DFT results

Within r²SCAN with HSE06's shift, Si0.56Y0.3Al0.14O0.71N0.71 glass (remark: a learned potential made the glass) is found to have a calculated Tauc gap of 4.49 eV and an index of refraction at 633 nm of 1.955.
HfO2-TiO2-ZrO2 glass (molar ratio 66:29:5) was studied in r²SCAN+rVV10 (remark: a learned potential made the glass), where its ρ equals 7.753 g/cm^3, its Young's modulus (Y) equals 141 GPa, its ⟨CN_cation⟩ equals 6.25, its average nearest-neighbor bond length equals 2.069 Å and its formation energy per atom (E_form) equals -3.60 eV/atom.
SiO2-Y2O3-Al2O3 glass (molar ratio 72.6:19.1:8.3) was studied in r²SCAN+rVV10 (remark: a learned potential made the glass), where its ρ equals 3.404 g/cm^3, its Young's modulus (Y) equals 91.8 GPa, its ⟨CN_cation⟩ equals 4.82, its average nearest-neighbor bond length equals 1.936 Å and its formation energy per atom (E_form) equals -3.26 eV/atom.
Within a learned potential, amorphous Si54.5Al40.5Y5 oxide is found to have a ρ of 2.571 g/cm^3, a number density of 72.72 atoms/nm³ and a ⟨CN_cation⟩ of 4.21.
Within r²SCAN+rVV10, amorphous Zn50Si20W20Ge10 oxide (remark: a learned potential made the glass) is found to have a ρ of 5.007 g/cm^3, a Young's modulus (Y) of 61.8 GPa, a ⟨CN_cation⟩ of 4.37, an average nearest-neighbor bond length of 1.861 Å and a formation energy per atom (E_form) of -2.11 eV/atom.
Ta2O5-Nb2O5-ZrO2-Y2O3 glass (molar ratio 31.1:24.6:36.1:8.2) was studied in r²SCAN with HSE06's shift (remark: a learned potential made the glass), where its calculated Tauc gap equals 4.40 eV and its index of refraction at 633 nm equals 2.128.
Te67Si17Ge16 glass was studied in r²SCAN+rVV10 (remark: a learned potential made the glass), where its ρ equals 4.822 g/cm^3, its Young's modulus (Y) equals 17.2 GPa, its average number of nearest neighbors per atom equals 2.66, its average nearest-neighbor bond length equals 2.599 Å and its formation energy per atom (E_form) equals 0.0347 eV/atom.
SiO2-Al2O3-Y2O3 glass (molar ratio 67.5:16.6:15.9) was studied in r²SCAN with HSE06's shift (remark: a learned potential made the glass), where its calculated Tauc gap equals 6.49 eV and its index of refraction at 633 nm equals 1.637.
Within r2SCAN meta-GGA, non-crystalline Co40B35Fe25 (remark: a learned potential made the glass) is found to have a ρ of 7.558 g/cm^3, an average number of nearest neighbors per atom of 11.8, an average nearest-neighbor bond length of 2.344 Å and a formation energy per atom (E_form) of -0.0518 eV/atom.
amorphous Sb40As15Se33S12 was studied in r²SCAN+rVV10 (remark: a learned potential made the glass), where its ρ equals 5.095 g/cm^3, its Young's modulus (Y) equals 21.1 GPa, its average number of nearest neighbors per atom equals 2.69, its average nearest-neighbor bond length equals 2.624 Å and its formation energy per atom (E_form) equals -0.101 eV/atom.
Within r2SCAN meta-GGA, non-crystalline Co63Zr14Ta12Fe11 (remark: a learned potential made the glass) is found to have a ρ of 9.691 g/cm^3, an average nearest-neighbor bond length of 2.667 Å and a formation energy per atom (E_form) of -0.00514 eV/atom.
Within r²SCAN+rVV10, Se50Te32Ge18 glass (remark: a learned potential made the glass) is found to have a ρ of 4.736 g/cm^3, a Young's modulus (Y) of 16.4 GPa, an average number of nearest neighbors per atom of 2.43, an average nearest-neighbor bond length of 2.506 Å and a formation energy per atom (E_form) of -0.0584 eV/atom.
In2O3-ZnO-SiO2-Ga2O3 glass (molar ratio 32:32.7:31.3:4.1) was studied in r²SCAN+rVV10 (remark: a learned potential made the glass), where its ρ equals 5.382 g/cm^3, its Young's modulus (Y) equals 90.1 GPa, its ⟨CN_cation⟩ equals 4.84, its average nearest-neighbor bond length equals 2.002 Å and its formation energy per atom (E_form) equals -2.07 eV/atom.
Se54As25Te21 glass was studied in r²SCAN with HSE06's shift (remark: a learned potential made the glass), where its index of refraction at 1550 nm equals 3.099.
Within r²SCAN+rVV10, C69Si31 glass (2.896 g/cm3) (remark: a learned potential made the glass) is found to have a Young's modulus (Y) of 314 GPa, an average nearest-neighbor bond length of 1.762 Å, a formation energy per atom (E_form) of 0.475 eV/atom and a hydrostatic pressure of 4.3 GPa.
Within r²SCAN+rVV10, Nb2O5-TiO2 glass (molar ratio 52.7:47.3) (remark: a learned potential made the glass) is found to have a ρ of 4.190 g/cm^3, a Young's modulus (Y) of 78.8 GPa, a ⟨CN_cation⟩ of 5.53, an average nearest-neighbor bond length of 1.953 Å and a formation energy per atom (E_form) of -2.97 eV/atom.